Computed values

the gas-phase ion-pair formation e⁻ + TeO2(OH) → TeO2⁺ + OH⁻ + e⁻ / B2GP-PLYP-D3(BJ)//ωB97X-D3(BJ) (remark: not checked against measurements) / thermochemical threshold energy at 0 K 10.43 eV
the gas-phase dissociation TiMeCl3 → TiCl3 + CH3 / B2GP-PLYP-D3(BJ)//ωB97X-D3(BJ) (remark: not checked against measurements) / bond dissociation energy at 0 K 2.31 eV
w-Al0.67Sc0.33N:La with La at 16.7% of cation sites, (0001) film at +3% biaxial strain, one quasi-random Al24Sc16La8N48 cell / r²SCAN+rVV10 / density 4.085 g/cm³ / effective polar phonon frequency (perpendicular to c) 452 cm-1 / effective polar phonon frequency (along c) 382 cm-1
Al(C2H5)3Br* fragmentation step giving Al(C2H5)2Br* + C2H5* on an Al3Sc(111) slab with an Al/Sc mixed termination / harmonic transition-state theory on rev-vdW-DF2 (remark: this method missed its lab check on barriers; DFT didn't follow the whole path) / log10 of the forward rate constant in s⁻¹ (200 °C) 8.6 / log10 of the forward rate constant in s⁻¹ (300 °C) 9.1 / log10 of the forward rate constant in s⁻¹ (400 °C) 9.5 / log10 of the backward rate constant in s⁻¹ (300 °C, per site at unit coverages) 4.4
clean Cu(111), reaction [C2H2O2]H* + RuO4 → [C2H2O2]ORuO2(OH)* at a full inhibitor layer of acetic acid (bound by AcOH → C2H3O2* + ½ H2; 6.7 per nm²), 1.48 nm² cell, gas at 10 Pa / transition-state theory on rev-vdW-DF2//r²SCAN+rVV10 (remark: not checked against measurements; from a constrained structure, not a true saddle; the adsorbed precursor is ionized, so this holds only at about one per cell; with estimated vibrations) / Arrhenius activation energy of the reaction from the adsorbed state (250 °C) 0.31 eV / log10 of the rate constant of the reaction from the adsorbed state in s⁻¹ (250 °C) 8.5 / log10 of the forward rate per site in s⁻¹, ignoring the reverse reaction (250 °C) 3.2
bare bixbyite Y2O3(111), top Y atom (originally bonded to 5 O) carrying 1 Me2amd (the surface has 1 H on its O atoms; Me2amd = N,N'-dimethylacetamidinate), 1.94 nm² cell / r²SCAN+rVV10 (remark: a state may be metastable) / Bader charge of the Y atom 2.21 e / total Bader charge of the ligands -0.81 e / outward displacement of the Y atom 0.03 Å / length of the Y atom's shortest bond to the surface 2.16 Å / number of the Y atom's remaining bonds to the surface 5
clean Ru(0001), reaction Mo(cht)(CO)3 → C10H7MoO3* + H* (by C-H scission; Mo(cht)(CO)3 = tricarbonyl(cycloheptatriene)molybdenum), 1.01 nm² cell, gas at 10 Pa / transition-state theory on r²SCAN+rVV10 (remark: this method missed its lab check on sticking probabilities; the adsorbed molecule has a nearly broken bond) / Arrhenius activation energy of the reaction from the adsorbed state (250 °C) 0.93 eV / log10 of the prefactor of the reaction from the adsorbed state in s⁻¹ (250 °C) 13.7 / log10 of the rate constant of the reaction from the adsorbed state in s⁻¹ (250 °C) 4.8
amorphous InGaZnO4, Ga atom (with a share of the trapped electrons; neighbours O at 1.89, 1.90 and 1.95 Å; nearest metal Zn at 2.50 Å; 1.47 Å from the defect) at an O vacancy (charge 0; the missing O was bonded to 1 Ga and 2 Zn; nearest metals Ga at 1.5 Å, Zn at 1.5 Å, Zn at 2.2 Å, Ga at 3.2 Å and Ga at 3.6 Å) / r²SCAN (remark: a learned potential made the glass) / gain of s electrons in the atom's sphere (relative to the same atom without the defect) 0.10
MnP-type PdSi, averaged over orientations, single crystal with fully diffuse surfaces / r²SCAN + a Boltzmann size-effect model (remark: not checked against measurements; its bulk resistivity comes from a calculation that missed its lab check) / thin-film resistivity at 295 K (5 nm thick) 29.0 μΩ cm / thin-film resistivity at 295 K (10 nm thick) 22.2 μΩ cm / thin-film resistivity at 295 K (20 nm thick) 18.5 μΩ cm / thin-film resistivity at 295 K (50 nm thick) 16.5 μΩ cm
clean germanium (001) surface with a 2×1 reconstruction, reaction Si2H6(g) → Si2H5* + H* (dissociative adsorption) at the two atoms of one dimer (bare Ge and bare Ge), 2.56 nm² cell / transition-state theory on RPBE//r²SCAN+rVV10 (remark: r2SCAN+rVV10 missed its lab check on barriers) / log10 of the rate of crossing the barrier in s⁻¹ (from the gas at 1 Torr, per free site, 300 °C) -5.1 / log10 of the rate of crossing the barrier in s⁻¹ (from the gas at 1 Torr, per free site, 400 °C) -4.1 / log10 of the rate of crossing the barrier in s⁻¹ (from the gas at 1 Torr, per free site, 500 °C) -3.3
the reaction C2H4* → 2 CH2* on Si-terminated ZrSi2(021) (axes c < a < b) / RPBE//rev-vdW-DF2 (remark: not checked against measurements) / reaction energy (each species adsorbed separately) -0.08 eV
P replacing Si at the (211) twin in C11b-structured MoSi2, one solute atom per 0.85 nm² / RPBE (remark: not checked against measurements) / Rice-Wang change in the work of separation per solute atom (negative if embrittling) (solute at its most stable site on either fracture surface) -0.75 eV
amorphous 2:1:2 indium-gallium-zinc oxide, In atom (with a share of the trapped electrons; neighbours O at 2.11, 2.12, 2.14 and 2.31 Å; nearest metal Ga at 2.75 Å; 1.92 Å from the defect) at an O vacancy (charge 0; the missing O was bonded to 3 In and 1 Ga; nearest metals Ga at 1.6 Å, In at 1.9 Å, In at 2.4 Å, In at 2.4 Å and Ga at 3.5 Å) / r²SCAN ΔSCF (remark: not checked against measurements; a learned potential made the glass) / core-level In 3d binding-energy shift (relative to its element's mean in the defect-free film) -0.05 eV
amorphous In-Ga-Zn oxide (In:Ga:Zn = 1:1:2), Zn atom (bonded to 3 O; to 4 O without the defect; 1.82 Å from the defect) at an O vacancy (charge 0; the missing O was bonded to 3 In and 1 Zn; nearest metals In at 1.8 Å, Zn at 1.8 Å, In at 2.2 Å, In at 2.9 Å and Zn at 3.7 Å) / r²SCAN (remark: such values missed their lab check; a learned potential made the glass) / quadrupole coupling C_Q of ⁶⁷Zn -16.1 MHz / field-gradient asymmetry η 0.65
breakdown of C2H5 already adsorbed on nickel (111) into CH3* and CH2* / RPBE//rev-vdW-DF2 (remark: not checked against measurements) / reaction energy (each species adsorbed separately) 0.29 eV
the reaction HCO* → CH* + O* on Ir(111) precovered with 7.8 O per nm², 1.03 nm² cell / r²SCAN+rVV10//rev-vdW-DF2 (remark: not checked against measurements) / reaction energy (each species adsorbed separately) 0.78 eV
ion-pair production in the gas phase (e + C2H3 → C2H2⁺ + H⁻ + e), parent molecule: vinyl radical / CCSD(T)//ωB97X-D3(BJ) (remark: not checked against measurements) / thermochemical threshold energy at 0 K 12.11 eV
the gas-phase reaction MoOF4 + Si(NH2)(OSiH3)3 → MoO(NHSi(OSiH3)3)F3 + HF, second reactant: a molecular model of an amino group on oxide; surface modeled: silicon oxynitride / ωB97X-D3(BJ) / H-F distance (new bond in the second product) 0.93 Å / H-F Mayer bond order (new bond in the second product) 0.97
HCl-induced Si–Si bond scission in the silicon model cluster Si(SiH3)2(OH)–SiH3 in the aqueous phase, 3 further explicit waters, etchant at 1 mol/L, its parts already together, direct path with no adduct / DLPNO-CCSD(T)/CBS//B3LYP-D4 plus ωB97M-V/SMD solvation (remark: this method missed its lab check) / Gibbs energy of the reactant complex relative to the separated reactants (25 °C) 12.8 kJ/mol / Gibbs energy of the transition state relative to the separated reactants (Si-Cl forms, Si-Si breaks and 2 H transfers, 25 °C) 128.6 kJ/mol / Gibbs energy of the product complex relative to the separated reactants (25 °C) -56.4 kJ/mol
interstitial F in amorphous In-Ga-Zn-O with an In:Ga:Zn atomic ratio of 1:3:6, at a site where it rests at charge -1 as a fluoride ion, with F bonded to Zn at 2.07 Å, Ga at 2.17 Å, In at 2.26 Å, Zn at 2.27 Å, Fermi level at the conduction band minimum, against ½F2 / DD-PBE0 (remark: a learned potential made the glass; not checked against measurements; one site in one model) / formation energy (charge -1) -3.74 eV
H3PO4 pathway for Si–N cleavage of the SiO_xN_y model cluster Si(OSiH3)3-NHSiH3 in water, 3 further explicit waters, etchant at 1 mol/L, associative path / r²SCAN-D4/SMD//B3LYP-D4 (remark: this method missed its lab check; the change with temperature is unreliable; ωB97M-V's Si-N barriers are far below those from measured etch rates) / log10 of the Eyring rate per bond in s⁻¹ (80 °C, 1 mol/L of etchant) 2.5 / log10 of the Eyring rate per bond in s⁻¹ (160 °C, 1 mol/L of etchant) 2.4
[Co(H2O)6]²⁺ + NO3⁻ = [Co(NO3)(H2O)5]⁺ + H2O (aqueous), ligand, in any protonation state: nitrate / ωB97M-V/C-PCM//B3LYP-D4 with no outer waters (remark: the same calculation in ωB97M-V/SMD missed its lab check) / log10 of the binding constant at 25 °C 3.8
an interstitial O2 molecule in amorphous In-Zn oxide (In:Zn = 1:3), at a site beside a void where it rests at charge 0 as a triplet O2 molecule, with O bonded to no metal, and O bonded to Zn at 2.27 Å / HSE06 (remark: a learned potential made the glass; not checked against measurements, and a related check on crystals missed; one site in one model; includes a lasting rearrangement of the glass) / transition level below conduction band (0/-2) 0.58 eV / transition level below conduction band (-1/-2) 0.20 eV
gaseous Nb(NtBu)Br⁻, quartet, anion of: bromo(tert-butylimido)niobium / ωB97M-V//ωB97X-D3(BJ) (remark: the doublet is spin-contaminated, so the true gap may differ much) / electronic energy of the doublet relative to the quartet 0.16 eV
gas-phase reaction Os(PF3)5 → Os(PF3)4 + PF3 / a collision-limit estimate on CCSD(T)//PBE0-D3(BJ) (remark: not checked against measurements) / log10 of an upper bound on the high-pressure rate constant in s⁻¹ (200 °C) -3.3 / log10 of an upper bound on the high-pressure rate constant in s⁻¹ (300 °C) 0.7 / log10 of an upper bound on the high-pressure rate constant in s⁻¹ (400 °C) 3.5
free-standing (01-11) film of 6 cation layers cut from hexagonal (P-3m1) La2O3, indexed on a 3.9 × 3.9 × 6.1 Å cell, 2×1 cell, with 1 NH3 taken up on each face per 55 Å² cell / r²SCAN+rVV10 (remark: the same calculation in HSE06 missed its lab check; sensitive to the arrangement of H; the k-mesh can miss a band edge) / ionisation energy (from the bulk band edge, mean of both faces) 5.17 eV
unsupported 8-cation-layer (011) slab cleaved from ferroelectric o-Hf0.5Zr0.5O2 (Pca21), polar axis c, Hf and Zr in alternate planes, with 2 H2O taken up on each face and 1 × (H⁺ taken off on the positive face and H⁺ added on the negative face) per 37 Å² cell / r²SCAN+rVV10 (remark: not checked against measurements) / change from the bulk in the spacing between cation layers 1 and 2 (counted from the polarization's positive face) -6.7 % / change from the bulk in the spacing between cation layers 2 and 3 (counted from the polarization's positive face) 3.3 % / change from the bulk in the spacing between cation layers 3 and 4 (counted from the polarization's positive face) -0.8 % / change from the bulk in the spacing between cation layers 4 and 5 (counted from the polarization's positive face) 0.4 % / change from the bulk in the spacing between cation layers 5 and 6 (counted from the polarization's positive face) -0.2 % / change from the bulk in the spacing between cation layers 6 and 7 (counted from the polarization's positive face) 0.8 %
amorphous In-Ga-O with In:Ga = 3:1, O atom (neighbours Ga at 1.91 Å (which has 4 O), In at 2.18 Å (5 O), In at 2.29 Å (6 O), In at 2.36 Å (6 O); 3.76 Å from the defect) at an O vacancy (charge +2; the missing O was bonded to 2 In and 2 Ga; nearest metals In at 2.2 Å, Ga at 2.4 Å, In at 2.5 Å, Ga at 2.6 Å and Ga at 3.4 Å) / r²SCAN with half a core hole (remark: such values missed their lab check; a learned potential made the glass; includes a lasting rearrangement of the glass) / shift of the onset of the O K-edge absorption (relative to the same atom without the defect) 0.12 eV / shift of the centroid of the O K-edge absorption (relative to the same atom without the defect) -0.28 eV
gas-phase EI fragmentation pathway WSF4 + e⁻ → WSF3 + F⁺ + 2e⁻ / ωB97M-V//ωB97X-D3(BJ) (remark: not checked against measurements) / thermochemical threshold energy at 0 K 22.74 eV
the gas-phase dissociation H2CS → HCS + H / ωB97M-V//ωB97X-D3(BJ) (remark: not checked against measurements) / bond dissociation energy at 0 K 3.92 eV
clean RuAl(110) surface, Mo atom (bonded to O and 4 Cl, and to Al and Ru of the surface) of intact adsorbed MoOCl4, coverage 1.00 per nm² / RPBE ΔSCF on r²SCAN+rVV10 geometries (remark: not checked against measurements; at best metastable, as a reacted form is lower; less sure for a transition metal in a compound) / core-level Mo 3d5/2 binding-energy shift (relative to Mo bonded to O and 4 Cl in gaseous MoOCl4, after adding the adsorbate-free surface's work function) -6.45 eV
Si–O bond cleavage in SiF3-OSi(OH)F2 (a cluster model of SiO2) by F⁻ in aqueous solution, 3 further explicit waters, etchant at 1 mol/L, associative path / r²SCAN-D4/SMD//B3LYP-D4 (remark: this method missed its lab check; no saddle was found, so a constrained structure stands in for it) / Gibbs energy of the first transition state relative to the separated reactants (Si-O forms and 2 H transfers, 25 °C) 4.5 kJ/mol